Crystal  System  Theory  Remark  Result
low quartz (SiO₂)  defect pair of an Al substitutional on Si and an As substitutional on Si (Al_Si–As_Si), charge +1, spin 1/2, about C1 symmetry, nucleus: O with 2 Si at 1.60 to 1.63 Å, 2.62 Å from the atom with the most spin  HSE06  HSE06, which gave the structure, may spread the hole too far  principal ¹⁷O hyperfine value (smallest in size) 2.34 MHz; principal ¹⁷O hyperfine value (middle in size) 2.77 MHz; principal ¹⁷O hyperfine value (largest in size) -9.88 MHz; core-polarization part of the isotropic ¹⁷O hyperfine coupling 3.31 MHz
Cl loss from adsorbed Mo(NH₃)Cl₄ to give Mo(NH₃)Cl₃* and Cl* on β-Mo₂N(001) with Mo/N termination  -  rev-vdW-DF2  this method missed its lab check  activation barrier from the adsorbed reactant 0.43 eV